Computed values

Task: estimate the vdW-DF2 result for a neutral Br-on-Cl antisite defect in SrClBr [P4/nmm] (24-atom cell, from the pure elements) (remark: doubtful: it includes the strain energy of another functional's geometry).
Answer: E_form 0.67 eV

Task: estimate the optB88-vdW result for CsAuC2(110) [P4/mmm] (16.7 Å film).
Answer: electron affinity χ 2.98 eV